Q: What does rev-vdW-DF2 give for Co(CO)(NO)(ads) on CoSi(100) with Co/Si termination?
A: The q_Bader(ads) is -0.54 e, the work function change upon adsorption at one adsorbate per 1.17 nm² is 0.48 eV and the wavenumber of the stiffest harmonic adsorbate mode is 1991 1/cm.

Q: What does r2SCAN ΔSCF give for a hydroxyl's O at interstitial H (charge -1; with two electrons trapped on metals) in amorphous ternary oxide containing indium and gallium in a mole ratio of 1 to 1 (remark: a learned potential made the glass; without the cell's charged background, about 0.2 eV higher per unit of positive charge; some sites may ionize in a larger cell; some sites aren't minima in HSE06; most sites include a lasting rearrangement of the glass; most sites are probably less stable than at charge +1)?
A: The ΔEB(O 1s) relative to the O average in the defect-free film (mean of 16 sites) is 0.95 eV, the O 1s chemical shift with respect to the average O 1s binding energy in the defect-free film, lowest of 16 sites is 0.32 eV, the O 1s core-level binding energy shift relative to the O average in the defect-free film (maximum over 16 sites) is 2.22 eV, the O 1s core-level binding energy shift relative to the O average in the defect-free film, averaged over the 3 sites bonded to 2 In and 1 Ga is 1.02 eV, the mean O 1s core-level binding-energy shift over the 4 sites bonded to 3 In (relative to the O mean in the defect-free film) is 0.94 eV and the O 1s core-level binding energy shift relative to the O average in the defect-free film, averaged over the 3 sites bonded to 1 In and 1 Ga is 0.93 eV.

Q: What does scalar-relativistic r2SCAN give for an isolated neutral Na–Al atom pair (lowest-energy state found, with respect to the isolated atoms) (remark: not checked against measurements)?
A: The E_int at R = 0.35 Å is 962.9 eV, the E_int at R = 0.4 Å is 690.3 eV, the E_int at R = 0.45 Å is 514.4 eV, the E_int at R = 0.5 Å is 398.1 eV, the E_int at R = 0.6 Å is 261.1 eV and the E_int at R = 0.7 Å is 157.7 eV.

Q: What does a collision-limit estimate on r2SCAN-D4//PBE0-D3(BJ) give for the gas-phase reaction Bi(SH)3 → Bi(SH)2 + SH (remark: not checked against measurements)?
A: The upper bound on log10(k∞/s⁻¹) at 200 °C is -7.0, the upper bound on log10(k∞/s⁻¹) at 300 °C is -2.8 and the upper bound on log10(k∞/s⁻¹) at 400 °C is 0.2.

Task: estimate the transition-state theory on HSE06-D3(BJ)//r2SCAN+rVV10 result for the reaction O-H* + HfCp2Me2 → O-Hf(C5H5)Me2* + CpH (HfCp2Me2 = bis(cyclopentadienyl)dimethylhafnium) at a full inhibitor layer of acetic acid (bound by AcOH + OH* → C2H3O2* + H2O; 6.7 per nm²), less one molecule per cell, on amorphous HfO2 with 6.7 OH per nm² (1.19 nm² cell, gas at 10 Pa) (remark: not checked against measurements; a surface atom is drawn up, over an unknown barrier; from a constrained structure, not a true saddle; one patch of a glass that a learned potential made; with estimated vibrations).
Answer: common logarithm of the net per-site reaction rate in s⁻¹ at 150 °C, competition from other reactions ignored -27.1, common logarithm of the net per-site reaction rate in s⁻¹ at 250 °C, competition from other reactions ignored -22.4 and common logarithm of the net per-site reaction rate in s⁻¹ at 350 °C, competition from other reactions ignored -19.2

Task: estimate the rev-vdW-DF2 result for solid Hf(C5Me5)(C7H15N2)(Me)2 (C7H15N2 has SMILES CCN=C[N-]C(C)(C)C) (disordered molecular solid treated as ordered, P21/c symmetry, primitive cell of 4 formula units, packing assumed from the corresponding zirconium compound).
Answer: Hf-N bond length (avg.) 2.272 Å, Hf-C bond length (avg.) 2.435 Å, minimum intermolecular H–H distance 2.10 Å, intermolecular d_min(C···H) 2.90 Å and minimum intermolecular C–C distance 3.53 Å

Task: estimate the LAK ΔSCF on r2SCAN geometries result for a Zn atom (with a share of the trapped electrons; neighbours O at 1.95 and 2.18 Å; H at 1.97 Å; nearest metal In at 2.61 Å; 1.47 Å from the defect) at an O vacancy holding one H (charge -1; as H on metal; the missing O was bonded to 1 In, 1 Ga and 1 Zn; nearest metals Zn at 1.5 Å, Ga at 1.9 Å, In at 2.2 Å, Zn at 2.7 Å and In at 3.1 Å) in reduced-density amorphous InGaZnO4 (ρ = 5.24 g cm⁻³) (remark: not checked against measurements; a learned potential made the glass; metals trap two of the electrons, and in HSE06 such forms are almost never as stable as charge +1; without the cell's charged background, about 0.2 eV higher per unit of positive charge).
Answer: ΔEB(Zn 2p) with respect to the pristine-film Zn average 0.62 eV

Q: What does ωB97M-V//PBE0-D3(BJ) give for the gas-phase reaction Y(NMe2)3 + H2O → Y(NMe2)2(OH) + HNMe2 (remark: not checked against measurements)?
A: The 298 K reaction enthalpy is -80.1 kJ/mol, the ΔrG (298 K, 1 bar) is -88 kJ/mol, the ΔrG (500 K, 1 bar) is -95 kJ/mol and the ΔrG (700 K, 1 bar) is -101 kJ/mol.

Task: estimate the CCSD(T)//ωB97X-D3(BJ) result for the electron-impact fragmentation of Sc(SH)3 gas into the positive ion Sc(SH)2⁺ and the negative ion SH⁻ (remark: not checked against measurements).
Answer: thermochemical threshold at 0 K 8.52 eV

Q: What does r2SCAN-D4//ωB97X-D3(BJ) give for the gas-phase dissociation SiH3(NHtBu) → SiH3 + NHtBu (remark: not checked against measurements)?
A: The 0 K bond dissociation energy is 3.77 eV.

Task: estimate the a collision-limit estimate on r2SCAN-D4//PBE0-D3(BJ) result for the gas-phase reaction AlMe2(nPr) → AlMe2 + nPr (remark: not checked against measurements).
Answer: upper bound on log10(k∞/s⁻¹) at 200 °C -13.5, upper bound on log10(k∞/s⁻¹) at 300 °C -7.8 and upper bound on log10(k∞/s⁻¹) at 400 °C -3.8

Task: estimate the r2SCAN+rVV10 result for the reaction Al* + TaCl5(g) → [1 Ta in Al's place, with 2 Cl adsorbed]* + AlCl3(g) at a top Al atom (originally bonded to 3 O) on clean surface of amorphous Al2O3 (cell area 1.11 nm²) (remark: not checked against measurements; one patch of a glass that a learned potential made).
Answer: energy change of the conversion reaction -1.68 eV

Q: What does ωB97M-V//r2SCAN+rVV10 give for CH4 adsorbed on Si0.5Ge0.5(100)-(2×1), with one H on each dimer atom (coverage 0.82 per nm², intact) (remark: not checked against measurements; one random arrangement of the alloy)?
A: The E_slab+ads − E_slab − E_ads,free is -0.17 eV.

Task: estimate the LAK on r2SCAN geometries result for an O atom (bonded to 3 Ga; 3.63 Å from the defect) at interstitial H (charge -1; as a hydroxyl; nearest metals Ga at 2.4 Å, Ga at 2.5 Å, In at 2.6 Å, Ga at 2.7 Å and In at 2.9 Å) in amorphous In-Ga-Zn-O (In:Ga:Zn = 1:4:1) (remark: such values missed their lab check; a learned potential made the glass; metals trap two of the electrons, and in HSE06 such forms are almost never as stable as charge +1; includes a lasting rearrangement of the glass).
Answer: ¹⁷O quadrupole coupling constant (C_Q) 4.75 MHz

Q: What does r2SCAN+rVV10 give for Pca2₁ ZrO2 with Gd on 6.25% and Ta on 6.25% of the cation sites (fully relaxed, one Zr28Gd2Ta2O64 SQS, lowest unconstrained polarization switching pathway found for 32 f.u.) (remark: not checked against measurements; its saddle is one of uniform reversal)?
A: The ferroelectric switching energy barrier is 29.3 meV per formula unit.

Task: estimate the r2SCAN result for Si3Ge (P-4m2) with B on 2.08% of the Ge sites (2.5×10²⁰ cm⁻³) (ordered alloy, periodic array of neutral dopants, at the undoped r2SCAN lattice, no spin-orbit coupling) (remark: the same calculation in HSE06 missed its lab check).
Answer: computed bandgap shift upon doping, measured between the host-like band edges 0.000 eV